First-principles data

Within LDA on r2SCAN+rVV10 geometries, an unsupported 6-cation-layer Hf0.5Zr0.5O2 (-111) slab cleaved from the monoclinic P21/c phase (Hf and Zr in alternate planes, bare, 2 Ga on Hf sites and 1 O vacancy per 44 Å² cell, dopants in the second cation layer) (remark: the same calculation in r2SCAN+rVV10 missed its lab check; includes a move of the O vacancy to the surface) is found to have a segregation energy from the film's middle (negative if favorable) of -0.367 eV per Ga.